Calculations on the removal of one surface atom as GaCl3(g) on initially bare GaN(10-10), after adsorbing 6.1 Cl per nm² (0.99 nm² cell) with HSE06//r2SCAN+rVV10 (remark: not checked against measurements; a rebuilt layer, which a real surface needn't reach; an upper bound) yield an E_removal (easiest site found, any ligands from the surface) of 2.50 eV.

With rev-vdW-DF2, we obtain for the reaction Me-amd* → CH3NC(CH3)NCH2* + H* on Ru(10-15) precovered with 17.7 Si per nm² (1.35 nm² cell, Me-amd: N,N'-dimethylacetamidinate) (remark: this method missed its lab check on clean surfaces' barriers; an adsorbed state may be short-lived; the surface itself rearranges; the layer rearranges into a lower form than its reference; the layer is metastable; a lower path, on which other bonds change too, may exist) a reverse barrier height, Eb,rev, from products at infinite separation on the surface of 2.12 eV.

With transition-state theory with Eckart tunneling on PBE0-D3(BJ)//ωB97X-D3(BJ), we obtain for the gas-phase ligand exchange ReCl5 + SiH2Cl2 → ReHCl4 + SiHCl3 (remark: not checked against measurements; strong spin-orbit coupling is left out) a log10(k∞/cm³ molecule⁻¹ s⁻¹) at 100 °C of -22.2, a log10(k∞/cm³ molecule⁻¹ s⁻¹) at 200 °C of -20.7, a log10(k∞/cm³ molecule⁻¹ s⁻¹) at 300 °C of -19.7 and a log10(k∞/cm³ molecule⁻¹ s⁻¹) at 400 °C of -19.0.

With PBEsol, we obtain for the band of the symmetric C-H stretch of CH3 bonded to Si (2 modes per cell) at the reacting site before the step O-H* + O-SiMe2(NMe2)* → (O)2SiMe2* + HNMe2 (earlier: SiMe2(NMe2)2 binds at O-H and loses NMe2 as HNMe2) on OH-terminated amorphous InGaZnO4 (6.9 OH nm⁻²) (1.2 nm² cell) (remark: not checked against measurements; one small patch, and a learned potential made the glass) an out-of-plane IR intensity per cell of 2.4 km/mol.

Calculations on HCHO(ads) on Rh(111) with an initial EtCp coverage of 1.9 per nm² (1.57 nm² cell) with RPBE//rev-vdW-DF2 (remark: the same calculation in rev-vdW-DF2 missed its lab check on clean surfaces) yield a binding energy to the surface (negative if bound) of -0.09 eV.

With r2SCAN, we obtain for an O atom (bonded to 1 Ga and 3 Zn; 3.16 Å from the defect) at an O vacancy holding one H (charge +1; as H on metal; the missing O was bonded to 4 Zn; nearest metals Zn at 1.8 Å, Zn at 2.1 Å, Zn at 2.7 Å, Zn at 2.8 Å and Ga at 3.5 Å) in amorphous mixed oxide of indium, gallium and zinc in the atomic proportions 1:3:6 (remark: not checked against measurements; a learned potential made the glass; without the cell's charged background, about 0.2 eV higher per unit of positive charge; with the core hole its sign may differ) an O 1s BE shift (initial state only) vs. mean O BE of the defect-free film of 0.44 eV and an initial-state O 1s core-level binding energy shift relative to the same atom in the defect-free structure of 0.07 eV.

Calculations on an O atom (bonded to 1 In, 1 Ga and 1 Zn at 1.83 to 2.15 Å) (the higher in coupling of 2 such) in amorphous mixed oxide of indium, gallium and zinc in the atomic proportions 3:2:1 (defect-free, quenched sample 7) with HSE06 on r2SCAN geometries (remark: such values missed their lab check; a learned potential made the glass) yield a ¹⁷O quadrupolar coupling constant C_Q of 6.11 MHz.

With ωB97M-V/C-PCM//B3LYP-D4, we obtain for neutral hydrolysis of the Hf–N bond of HfF3-NHHf(OH)3 (a model cluster for the oxidized hafnium nitride surface) in water (3 further explicit waters, in pure water, hydrolysis) (remark: this method missed its lab check; includes the metal's uptake of water; the metal may hold too few waters; forms with a further bridge, which can be much lower, were left out) a complexation free energy at 25 °C (reactant complex minus separated reactants) of -254.0 kJ mol⁻¹, a Gibbs free energy of activation for Hf–N bond cleavage at 25 °C relative to the separated reactants of -181.5 kJ mol⁻¹ and a product-complex free energy at 25 °C, referenced to the free reactants of -271.9 kJ mol⁻¹.

With PBEsol ΔSCF on r2SCAN geometries, we obtain for Si on Al's site next to interstitial O in alpha-Al2O3 (R-3c) (charge -3, atom: Si with 4 O at 1.72 to 1.89 Å, part of the defect) (remark: such values missed their lab check; the frozen core may make Si's shifts 10 to 20% too large) a Si 2p XPS chemical shift vs. Si on the Al site (q = +1) of -4.24 eV.

With LDA, we obtain for rocksalt-structured ZnO with 16.7% of its cation sites taken by Li and 16.7% by Sc (stress-free, one quasi-random Zn32Li8Sc8O48 cell) (remark: not checked against measurements) a lattice parameter a of 4.221 Å.

With PBE0-D3(BJ)/SMD//B3LYP-D4, we obtain for Si–Ge bond cleavage in Si(GeH3)(OH)2-GeH3 (a cluster model of SiGe) by OH⁻ in aqueous solution (6 further explicit waters, etchant at 1 mol/L, associative path) (remark: this method missed its lab check) a product-complex free energy at 25 °C, referenced to the free reactants of -99.6 kJ mol⁻¹.

With RPBE, we obtain for a Ge dangling bond backed by two Si and one Ge near the interface of SiO2 on relaxed Si0.5Ge0.5(001) (0.9 Å into the Si0.5Ge0.5 from interface 1, total charge 0, reaction: Ge• + HCl → Ge-Cl + H) (remark: one path at one site in one model; the released atom ends up bonded, not free; an end point may not be fully relaxed; the path dips below its end; the products have a lower arrangement; not checked against measurements) a ΔEFS vs. DB⁰ + HCl(g) of 1.36 eV.